Simulation summary

We ran r2SCAN+SOC on Zr6AgIn (Pm-3) and found that its average volume per atom is 21.8 Å³ per atom.
When γ-CuBr (F-43m) (at 2 GPa) is calculated with AM05, the calculated VBM–CBM gap is 0.54 eV. When CuBr (cubic, F-43m) at ambient pressure is measured, the band gap is 2.94 eV (293 K).
When Fe₂Ni₂Al (R3̄m, #166) is calculated with PET-OMat-S (machine-learned potential) (remark: without LO-TO splitting), the maximum zone-center phonon frequency (no LO-TO splitting) is 334 1/cm.
When C₂HgN₂S₂ (C2/m, #12) (at 1.5 GPa) is calculated with HSE06+D3, the lowest optical-branch frequency at the BZ center (negative for an imaginary mode) is 18.46 1/cm.
When ZrAuAg4 (P6/mmm) (on the lattice of ZrAuZn4) is calculated with DFT (PBEsol), the DOS near EF (about ±0.2 eV) is 0.497 states/eV per atom.
When YPd (Cmcm, #63) (-1.2% uniaxial strain along [010]) is calculated with OFR2, the DOS near EF (about ±0.2 eV) is 0.665 states/eV per atom, the ⟨vF⟩ is 4.770 10⁵ m/s, the strain energy is 0.660 meV per atom and the σ (uniaxial, tension positive) is -1.129 GPa.
We ran DFT (PBEsol) on Ti₂NiAg (Fm3̄m, #225) (on the lattice of Sc2NiAg) and found that its DOS near EF (about ±0.2 eV) is 1.595 states/eV per atom, its ⟨vF⟩ is 1.968 10⁵ m/s, its near-EF spin polarization is 30.68 % and its largest atomic spin magnetic moment is 0.589 μB.
When Mg4Zn3O7 (I4/mmm) (-4.5% biaxial strain in the (001) plane) is calculated with PET-OMat-S (machine-learned potential), the average volume per atom is 9.5 Å³ per atom.